DFT results

Compound & Symmetry & Theory & Mixing energy relative to RhPt$_{3}$ and RhIr$_{3}$ in the I4/mmm structure [meV per atom] \\
\hline
RhIrPt$_{2}$ & F222 & RPA@r²SCAN & 34.56 \\